crystal & theory & ground-state spin multiplicity \\
\hline
gaseous Cr(C2H4)(CO)5 & ωB97M-V//PBE0-D3(BJ) & 1 \\